Computed values

At the r²SCAN+U level, CuUO4 (space group P21/c) shows a Bader partial charge averaged over Cu sites of 1.27 e, a Bader partial charge averaged over U sites of 3.04 e and a Bader partial charge averaged over O sites of -1.08 e.
At the r²SCAN+rVV10 level, Rb3NbPo2Se2 (space group Fmm2, #42) shows a ΔH_f of -1.01 eV/atom.
According to DFT (r2SCAN), Co3ZnIn2 (space group P4/mmm, #123) has a real part of the dielectric function at 633 nm of 3.4 and an imaginary part of the dielectric function at 633 nm of 19.
At the r²SCAN shifted to the HSE06 gap level, BaSrBiSbO6 (space group F-43m, #216) shows an absorption threshold for vertical transitions at α = 10 μm⁻¹ of 4.07 eV, a direct absorption coefficient at 589 nm of 0.00 per μm and a η_max of an ideal 0.5 μm thick solar cell (direct transitions only) of 0.0 %.
According to DFT (r2SCAN), BaPt2S3 (space group P41212, #92) has a V/N of 22.7 Å³/atom.
According to DFT (r2SCAN), Ni2Cu3In (space group P6/mmm) has a shortest Cu–Cu bond length of 2.36 Å, a d_NN(Ni–Cu) of 2.46 Å and a d_NN(Ni–In) of 2.73 Å.
According to DFT (r2SCAN), CdGa2SiO6 (space group C2/c, #15) has a V/N of 12.3 Å³/atom.
According to hybrid DFT (HSE06), Na2Nb2Se3S (space group P3m1, #156) has a calculated direct band gap of 1.28 eV and a calculated band gap with SOC of 0.99 eV.
At the DFT (r2SCAN) level, Cr2Fe3Rh4 (space group C2/m) shows a Bader partial charge averaged over Cr sites of 0.78 e, a Bader partial charge averaged over Fe sites of 0.34 e and a Bader partial charge averaged over Rh sites of -0.65 e.
According to DFT (r2SCAN), Li3PuSb2 (space group P-3m1) has a ΔH_f of -0.87 eV/atom.
At the DFT (r2SCAN) level, Ca6Mg3Ag (space group P21/m) shows a plasma frequency of 2.70 eV, an rms Fermi velocity ⟨v_F²⟩^(1/2) of 3.16 ×10⁵ m/s, a product of electrical resistivity ρ and carrier mean free path λ of 24.4 ×10⁻¹⁶ Ω m², a minimum plasma energy ħω_p of 2.54 eV, a plasma frequency along the direction where it is highest of 2.92 eV and a ρλ along the most favorable axis of 22.5 ×10⁻¹⁶ Ω m².
According to r²SCAN+SOC, AuSnAsTe3 (space group P21/m, #11) has a r2SCAN E_g w/ SOC of 0.37 eV.